Computed values

Task: estimate the PBE0-D3(BJ) result for the gas-phase reaction Ag(dmamp) → Ag + dmamp (dmamp: 1-dimethylamino-2-methyl-2-propoxo).
Answer: Ag-O distance to the leaving ligand in the reactant 2.101 Å, Ag-N distance to the leaving ligand in the reactant 2.443 Å, total Wiberg-Mayer bond order to the leaving ligand 0.64, Bader charge on the leaving ligand in the reactant -0.55 e and electronic dissociation energy to unrelaxed fragments 224 kJ/mol

Task: estimate the PBE0-D3(BJ) result for the gas-phase reaction Ag(hfac)(thf) → Ag(hfac) + THF (hfac: hexafluoroacetylacetonato, thf: tetrahydrofuran).
Answer: Ag-O distance to the leaving ligand in the reactant 2.242 Å, total Wiberg-Mayer bond order to the leaving ligand 0.19, relaxed force constant of the bond that breaks 67 N/m, Bader charge on the leaving ligand in the reactant 0.09 e and electronic dissociation energy to unrelaxed fragments 91 kJ/mol